## cubic SrF2(110) grown on tetragonal LaOBr(001), lattice match 2
r²SCAN+rVV10 results
work of separation (WoS): 0.203 J/m2
shortest film–substrate distance: 3.10 Å
dipole potential step across the interface: -0.244 eV